Simulation summary

formula  system  functional  remark  result
rock-salt SrO with 2 Be for Sr in 16 formula units  one quasi-random cell, stress-free, space group P-1, pseudocubic axes a ≤ b ≤ c  PBEsol on r2SCAN+rVV10 geometries  not checked against measurements  average oxygen Born charge along a -2.31 e; mean O BEC along b -2.31 e; mean Z*cc(O) -2.31 e
CaO:Be (rock salt, 8 Be_Ca in 16 f.u.)  one quasi-random cell, stress-free, space group P1, pseudocubic axes a ≤ b ≤ c  PBEsol on r2SCAN+rVV10 geometries  not checked against measurements; the rock-salt cell is probably only metastable; the rock-salt cell is partly reconstructed  average oxygen Born charge along a -1.95 e; mean O BEC along b -1.94 e; mean Z*cc(O) -2.09 e
SrO:Ba (rock salt, 1 Ba_Sr in 16 f.u.)  stress-free, space group Im-3m, pseudocubic axes a ≤ b ≤ c  PBEsol on r2SCAN+rVV10 geometries  not checked against measurements  average oxygen Born charge along a -2.47 e; mean O BEC along b -2.47 e; mean Z*cc(O) -2.47 e
indium- and fluorine-doped TiO2 anatase (1 In in place of titanium and 1 F in place of oxygen in 16 formula units)  lowest arrangement found, stress-free, space group Pmm2, the ideal anatase cell's axes a ≤ b  PBEsol on r2SCAN+rVV10 geometries  not checked against measurements  average oxygen Born charge along a -3.05 e; mean O BEC along b -3.23 e; mean Z*cc(O) -2.80 e; average fluorine Born charge along a -3.34 e; mean F BEC along b -0.82 e; mean Z*cc(F) -1.11 e
tungsten- and nitrogen-doped TiO2 anatase (1 W in place of titanium and 2 N in place of oxygen in 16 formula units)  lowest arrangement found, stress-free, space group Pm, the ideal anatase cell's axes a ≤ b  PBEsol on r2SCAN+rVV10 geometries  not checked against measurements  average oxygen Born charge along a -3.44 e; mean O BEC along b -3.12 e; mean Z*cc(O) -2.89 e; average nitrogen Born charge along a -1.06 e; mean N BEC along b -5.63 e; mean Z*cc(N) -2.69 e